{"formula": "PdIrMnTi", "sg": "P4_2/mmc", "xc": "PET-OMat-S (machine-learned potential)", "elastic tensor component C44 [GPa]": 106.0, "Poisson's ratio (Hill)": 0.272, "longitudinal sound velocity vl (polycrystalline) [km s⁻¹]": 4.751, "aggregate shear-wave velocity VS [km s⁻¹]": 2.658, "Debye temperature from elastic wave velocities [K]": 361.5}
{"formula": "Mo2Ti2N3", "sg": "I4/mmm", "xc": "PET-OMat-S (machine-learned potential)", "elastic tensor component C44 [GPa]": 117.9, "Poisson's ratio (Hill)": 0.256, "longitudinal sound velocity vl (polycrystalline) [km s⁻¹]": 8.135, "aggregate shear-wave velocity VS [km s⁻¹]": 4.661, "Debye temperature from elastic wave velocities [K]": 698.6}
{"formula": "InAuGeS4", "sg": "I-4", "xc": "MACE-MPA-0+D3(BJ) (machine-learned potential)", "elastic tensor component C44 [GPa]": 5.74, "Poisson's ratio (Hill)": 0.412, "longitudinal sound velocity vl (polycrystalline) [km s⁻¹]": 3.202, "aggregate shear-wave velocity VS [km s⁻¹]": 1.238, "Debye temperature from elastic wave velocities [K]": 145.9}
{"formula": "InCoSc3", "sg": "P6_3/mmc", "xc": "MACE-MPA-0 (machine-learned potential)", "elastic tensor component C44 [GPa]": 39.49, "Poisson's ratio (Hill)": 0.271, "longitudinal sound velocity vl (polycrystalline) [km s⁻¹]": 4.639, "aggregate shear-wave velocity VS [km s⁻¹]": 2.601, "Debye temperature from elastic wave velocities [K]": 313.1}
{"formula": "SnCd2Pb2Se5", "sg": "R-3m", "case": "R-3m ordered phase, 25% dissimilar pairs", "xc": "PET-OMat-S (machine-learned potential)", "elastic tensor component C44 [GPa]": 21.97, "highest Gamma-point phonon wavenumber of the calculated cell [cm-1]": 156.4, "configurational energy relative to the ordered R-3m structure containing 0% unlike pairs [meV atom⁻¹]": -1.257, "Poisson's ratio (Hill)": 0.335, "longitudinal sound velocity vl (polycrystalline) [km s⁻¹]": 3.284, "aggregate shear-wave velocity VS [km s⁻¹]": 1.637}
{"formula": "ZrCaN2", "sg": "I-42d", "xc": "DFT (r2SCAN)", "remark": "doubtful: the cell is unstable against strain in DFT", "elastic tensor component C44 [GPa]": 61.75, "Poisson's ratio (Hill)": 0.348, "longitudinal sound velocity vl (polycrystalline) [km s⁻¹]": 5.132, "aggregate shear-wave velocity VS [km s⁻¹]": 2.476, "Debye temperature from elastic wave velocities [K]": 324.4}
{"formula": "C4Cl3CoO4Ge", "sg": "R3", "xc": "PET-OMat-S+D3(BJ) (machine-learned potential)", "elastic tensor component C44 [GPa]": 3.27, "Poisson's ratio (Hill)": 0.287}
{"formula": "ZnCd5STe5", "sg": "P3m1", "xc": "PET-OMat-S+D3(BJ) (machine-learned potential)", "elastic tensor component C44 [GPa]": 11.40, "Poisson's ratio (Hill)": 0.358, "longitudinal sound velocity vl (polycrystalline) [km s⁻¹]": 3.290, "aggregate shear-wave velocity VS [km s⁻¹]": 1.545, "Debye temperature from elastic wave velocities [K]": 163.2}
{"formula": "In2YAgI6", "sg": "R3", "xc": "SevenNet-l3i5 (machine-learned potential)", "elastic tensor component C44 [GPa]": 1.71, "Poisson's ratio (Hill)": 0.306, "longitudinal sound velocity vl (polycrystalline) [km s⁻¹]": 1.473, "aggregate shear-wave velocity VS [km s⁻¹]": 0.779, "Debye temperature from elastic wave velocities [K]": 73.20}
{"formula": "Rh6Zr7", "sg": "R-3m", "xc": "MACE-MPA-0 (machine-learned potential)", "elastic tensor component C44 [GPa]": 35.36, "Poisson's ratio (Hill)": 0.339, "longitudinal sound velocity vl (polycrystalline) [km s⁻¹]": 5.096, "aggregate shear-wave velocity VS [km s⁻¹]": 2.514, "Debye temperature from elastic wave velocities [K]": 317.9}
{"formula": "Cd6Be2Se5Te3", "sg": "P3m1", "xc": "PET-OMAD-S (machine-learned potential)", "elastic tensor component C44 [GPa]": 14.98, "Poisson's ratio (Hill)": 0.358, "longitudinal sound velocity vl (polycrystalline) [km s⁻¹]": 3.545, "aggregate shear-wave velocity VS [km s⁻¹]": 1.667, "Debye temperature from elastic wave velocities [K]": 185.3}
{"formula": "Co8Ru", "sg": "I4/mmm", "xc": "SevenNet-l3i5 (machine-learned potential)", "elastic tensor component C44 [GPa]": 145.5, "Poisson's ratio (Hill)": 0.287, "longitudinal sound velocity vl (polycrystalline) [km s⁻¹]": 5.266, "aggregate shear-wave velocity VS [km s⁻¹]": 2.879, "Debye temperature from elastic wave velocities [K]": 426.1}
{"formula": "Pt2RhRu5", "sg": "P3m1", "xc": "PET-OMAD-S (machine-learned potential)", "elastic tensor component C44 [GPa]": 82.44, "Poisson's ratio (Hill)": 0.320, "longitudinal sound velocity vl (polycrystalline) [km s⁻¹]": 5.587, "aggregate shear-wave velocity VS [km s⁻¹]": 2.876, "Debye temperature from elastic wave velocities [K]": 400.2}
{"formula": "Au4Ga3Bi3", "sg": "P3m1", "xc": "PET-OMAD-S (machine-learned potential)", "elastic tensor component C44 [GPa]": 4.75, "Poisson's ratio (Hill)": 0.443, "longitudinal sound velocity vl (polycrystalline) [km s⁻¹]": 2.741, "aggregate shear-wave velocity VS [km s⁻¹]": 0.875, "Debye temperature from elastic wave velocities [K]": 104.6}
{"formula": "Al3Pt2Nb", "sg": "P4/mmm", "xc": "PET-OMat-S (machine-learned potential)", "elastic tensor component C44 [GPa]": 79.52, "Poisson's ratio (Hill)": 0.372, "longitudinal sound velocity vl (polycrystalline) [km s⁻¹]": 4.723, "aggregate shear-wave velocity VS [km s⁻¹]": 2.132, "Debye temperature from elastic wave velocities [K]": 287.6}
{"formula": "VWMoSe6", "sg": "P3m1", "xc": "rVV10", "elastic tensor component C44 [GPa]": 13.02, "maximum site-projected spin moment [Bohr magnetons]": 0.914, "Poisson's ratio (Hill)": 0.250}
{"formula": "ordered Ge0.5Sn0.5S0.5Te0.5", "sg": "P4/mmm", "xc": "PET-MAD-S 1.6 (machine-learned potential)", "elastic tensor component C44 [GPa]": 18.05, "Poisson's ratio (Hill)": 0.259, "longitudinal sound velocity vl (polycrystalline) [km s⁻¹]": 4.077, "aggregate shear-wave velocity VS [km s⁻¹]": 2.325, "Debye temperature from elastic wave velocities [K]": 258.0}
{"formula": "GaZnPt2Ca", "sg": "P4/nmm", "xc": "PET-OMat-S (machine-learned potential)", "elastic tensor component C44 [GPa]": 31.72, "Poisson's ratio (Hill)": 0.369, "longitudinal sound velocity vl (polycrystalline) [km s⁻¹]": 3.754, "aggregate shear-wave velocity VS [km s⁻¹]": 1.708, "Debye temperature from elastic wave velocities [K]": 214.9}
{"formula": "Zn6CoLa", "sg": "P4/mmm", "xc": "PET-OMat-S (machine-learned potential)", "remark": "not the ground state", "elastic tensor component C44 [GPa]": 8.04, "Poisson's ratio (Hill)": 0.415, "longitudinal sound velocity vl (polycrystalline) [km s⁻¹]": 3.643, "aggregate shear-wave velocity VS [km s⁻¹]": 1.391, "Debye temperature from elastic wave velocities [K]": 178.9}
{"formula": "Ga2NiIr3", "sg": "P-3m1", "xc": "PET-OMat-S (machine-learned potential)", "elastic tensor component C44 [GPa]": 85.09, "Poisson's ratio (Hill)": 0.321, "longitudinal sound velocity vl (polycrystalline) [km s⁻¹]": 4.757, "aggregate shear-wave velocity VS [km s⁻¹]": 2.442, "Debye temperature from elastic wave velocities [K]": 340.0}
{"formula": "ZrNa2F6", "sg": "P-31m", "xc": "PET-MAD-S 1.6 (machine-learned potential)", "elastic tensor component C44 [GPa]": 40.03, "Poisson's ratio (Hill)": 0.287, "longitudinal sound velocity vl (polycrystalline) [km s⁻¹]": 4.870, "aggregate shear-wave velocity VS [km s⁻¹]": 2.662, "Debye temperature from elastic wave velocities [K]": 368.8}
{"formula": "ordered Ba0.5Ca0.5TaO3", "sg": "P4/mmm", "xc": "MACE-MPA-0 (machine-learned potential)", "elastic tensor component C44 [GPa]": 32.86, "Poisson's ratio (Hill)": 0.346, "longitudinal sound velocity vl (polycrystalline) [km s⁻¹]": 5.717, "aggregate shear-wave velocity VS [km s⁻¹]": 2.774, "Debye temperature from elastic wave velocities [K]": 389.4}
{"formula": "Cd2SrN2", "sg": "P-3m1", "xc": "PET-MAD-S 1.6 (machine-learned potential)", "elastic tensor component C44 [GPa]": 58.78, "Poisson's ratio (Hill)": 0.277, "longitudinal sound velocity vl (polycrystalline) [km s⁻¹]": 4.851, "aggregate shear-wave velocity VS [km s⁻¹]": 2.695, "Debye temperature from elastic wave velocities [K]": 350.6}
{"formula": "TaYb6O12", "sg": "R-3", "xc": "MACE-MPA-0 (machine-learned potential)", "remark": "doubtful: this method may have relaxed the cell to another structure than the given one", "elastic tensor component C44 [GPa]": 29.09}